According to r2SCAN+rVV10, Ni_2 on W(110)-(2×1)-O (0.5 ML, threefold hollow sites) (lowest-energy geometry found, no chemical reaction with the support) (remark: this method missed its lab check) has a binding energy per atom against isolated adatoms (positive if bound) of 0.13 eV, an energy to detach one atom as an isolated adatom of 0.27 eV, an energy per atom relative to the bulk metal of 0.83 eV and a binding energy per atom against free atoms (positive if bound) of 4.01 eV.
At the PBE0-D3(BJ)//ωB97X-D3(BJ) level, the homogeneous gas-phase protolytic reaction between Ti(CH3O)Cl3 and CH3OH producing Ti(CH3O)2Cl2 and HCl (remark: the same calculation in ωB97M-V missed its lab check on transition metals' reaction enthalpies) shows a reaction enthalpy at 298 K of 2.8 kJ/mol.
At the RPBE on r2SCAN geometries level, a hafnium-for-silicon substitution in CoSi2 [Fm-3m, #225] (remark: not checked against measurements) shows a solution energy (against bulk Hf and bulk Si) of 0.56 eV.
At the PBEsol (partly with r2SCAN force constants) + T-matrix and Boltzmann transport level, a rhodium-for-gallium substitution in monoclinic Ga2O3 (octahedral Ga position, charge q = 0, defect density 1e20 cm⁻³) (remark: the same calculation in r2SCAN missed its lab check) shows a mean phonon-defect scattering rate (1.5 THz) of 0.56 ns⁻¹, a mean phonon-defect scattering rate (2 THz) of 2.0 ns⁻¹, a mean phonon-defect scattering rate (3 THz) of 7.8 ns⁻¹, a mean phonon-defect scattering rate (4 THz) of 22 ns⁻¹ and a mean phonon-defect scattering rate (6 THz) of 30 ns⁻¹.
At the HSE06 at r2SCAN's lattice level, C on O's site next to N on O's site in α-Al2O3 [R-3c] (charge +2, C1 symmetry, local vibrational mode: the highest of 2, shared by the defect's C and N) (remark: its lab check passed, but had no case like this) shows a harmonic wavenumber of 1150 cm-1.
According to ωB97M-V/SMD//B3LYP-D4, the Si–N bond-breaking reaction between H2PO4⁻ and a cluster mimicking silicon nitride (Si(NHSiH3)(NH2)2-NHSiH3) under aqueous conditions (3 extra explicit H2O, [etchant] = 1 M, associative pathway) (remark: this method missed its lab check) has an electronic energy of the reactant complex relative to the separated reactants of -52.0 kJ/mol, an electronic energy of the first transition state relative to the separated reactants (Si-O forms) of -40.7 kJ/mol, an electronic energy of the first intermediate relative to the separated reactants (adduct) of -101.6 kJ/mol, an electronic energy of the second transition state relative to the separated reactants (H transfer) of -66.2 kJ/mol, an electronic energy of the second intermediate relative to the separated reactants (adduct) of -74.2 kJ/mol and an electronic energy of the third intermediate relative to the separated reactants (adduct) of -82.9 kJ/mol.
At the PBEsol + harmonic transition-state theory on rescaled r2SCAN geometries and vibrations level, interstitial phosphorus (P_i) diffusion in ZrSi2 [Cmcm, #63] (P on the Si site with that atom kicked out in the ground state, along the fastest diffusion direction, [100], PH3 and H2 at 1 bar each, assuming a dilute solution and no compound formation) (remark: not checked against measurements; one saddle of the network is mostly a move of host atoms, with an assumed prefactor; a lower path may have been missed) shows a log10 of the permeability in atoms/(m s) (100 °C) of -27.6, a log10 of the permeability in atoms/(m s) (400 °C) of -5.1 and a log10 of the permeability in atoms/(m s) (800 °C) of 5.6.
According to DD-RSH-CAM, Ba on In's site in InAl3As4 [P-43m] (an ordered alloy) (remark: this method missed its lab check) has a transition level above valence band (+1/0) of 0.50 eV, a transition level below conduction band (+1/0) of 1.76 eV, a transition level above valence band (0/-1) of 0.97 eV and a transition level below conduction band (0/-1) of 1.28 eV.
At the rev-vdW-DF2 level, the reaction Ta((CH3)3CN)(HN(CH3)2)(N(CH3)2)2N* → Ta((CH3)3CN)(N(CH3)2)2N* + HN(CH3)2* on N-terminated ε-TaN(10-11) shows a Ta-N distance in the transition state (breaking bond) of 3.18 Å, a magnitude of the transition state's imaginary frequency (rigid slab) of 76 cm-1, a net Bader charge on the adsorbate in the transition state of -0.98 e and a zero-point correction to the forward barrier of -0.06 eV.
According to PW6B95-D3(BJ)//ωB97X-D3(BJ), the gas-phase reaction of platinum acetylacetonate, Pt(acac)2, with atomic chlorine to form Pt(CH3C(O)CHC(CH2)O)(acac) and HCl (acac: acetylacetonate) (remark: the same calculation in ωB97M-V missed its lab check on transition metals' reaction enthalpies) has a reaction enthalpy at 298 K of -42.1 kJ/mol.
According to DD-PBE0 on HSE06 geometries, the complex formed by hydrogen at an interstitial site and a silicon-for-boron substitution in hexagonal BN (S = 1/2 center of roughly Cs symmetry in charge state +1, lattice constants from experiment) (remark: this charge is never the stable one) has a net spin on all the B atoms of 0.08 electrons, a net spin on all the H atoms of 0.02 electrons, a net spin on all the N atoms of 0.32 electrons and a net spin on all the Si atoms of 0.58 electrons.
According to r2SCAN+rVV10, a freestanding (110)-oriented HfO2 thin film 8 cation layers thick, cut from the ferroelectric orthorhombic Pca2_1 phase (polar axis: c, surface substitution: O by NH, 3 per face, cell area: 36 Å²) (remark: not checked against measurements) has a surface stress along the cell's 5.04 Å edge (positive if tensile) of -4.00 N/m and a surface stress perpendicular to the cell's 5.04 Å edge (positive if tensile) of 1.90 N/m.
According to r²SCAN, a Zn atom (bonded to 4 O; 3.24 Å from the defect) at an O vacancy holding one H (charge -1; as H on metal; the missing O was bonded to 1 In and 3 Zn; nearest metals Zn at 1.7 Å, Zn at 1.9 Å, In at 2.1 Å, Zn at 2.6 Å and Zn at 2.9 Å) in amorphous indium zinc oxide with an atomic In:Zn ratio of 1:5 (remark: such values missed their lab check; a learned potential made the glass; it may ionize in a larger cell; metals trap two of the electrons, and in HSE06 such forms are almost never as stable as charge +1; the sign means little, as η is near 1) has a quadrupole coupling C_Q of ⁶⁷Zn of 19.2 MHz and a field-gradient asymmetry η of 0.99.
At the LDA on r2SCAN+rVV10 geometries level, a short-circuited Pt(111)/Hf0.5Zr0.5O2(111)/Pt(111) capacitor with the film in the ferroelectric Pca2_1 phase (6 cation planes thick, ordered alloy, fcc Pt strained to fit the film, abrupt single-domain model, polarization counted from cubic fluorite, with 1/2 O removed for each outermost cation at its top interface, polarized toward the top interface) (remark: not checked against measurements; an electrode reconstructed; an electrode reconstructed in the reference capacitor) shows a shift of the top interface's electron barrier from the stoichiometric interface's of -0.22 eV.
At the harmonic transition-state theory on r2SCAN+rVV10//rev-vdW-DF2 level, the reaction NH3* → NH2* + H* on Ir(211) precovered with 1.6 hfac per nm² (1.82 nm² cell, hfac: hexafluoroacetylacetonate) (remark: the same calculation in rev-vdW-DF2 missed its lab check on clean surfaces' barriers; any barrier to entering the layer is left out) shows a log10 of the reaction probability per collision from the gas (300 °C, if the layer doesn't block it) of 0.0.
At the harmonic transition-state theory on optB88-vdW//rev-vdW-DF2 level, BH3* → BH2* + H* on Ru(0001) already carrying 6.9 × 10¹⁴ Cl adatoms/cm² (simulation cell of 1.02 nm² in the surface plane) (remark: the same calculation in rev-vdW-DF2 missed its lab check on clean surfaces' barriers; the saddle has no imaginary mode on a rigid slab; the saddle is mainly another motion than the bond's breaking) shows a log10 of the forward rate constant in s⁻¹ (200 °C) of 11.5, a log10 of the forward rate constant in s⁻¹ (300 °C) of 11.8, a log10 of the forward rate constant in s⁻¹ (400 °C) of 12.0 and a log10 of the backward rate constant in s⁻¹ (300 °C, per site at unit coverages) of 9.2.